First-principles data

According to hybrid DFT (HSE06), the (11-20) surface of CaMg5P4 (P-3m1) (8.4 Å film) has a mean nearest-neighbour (NN) spacing of 2.567 Å, a distance between the top and bottom atomic planes of the slab of 6.516 Å and a minimum interatomic distance of 2.501 Å.